{"formula": "amorphous InGaZnO4", "case": "O atom (bonded to 1 Ga and 2 Zn at 1.83 to 1.92 Å), defect-free, quenched sample 3", "xc": "DFT (r2SCAN)", "remark": "such values missed their lab check; a learned potential made the glass", "quadrupole coupling C_Q of ¹⁷O [MHz]": 5.83, "field-gradient asymmetry η": 0.36}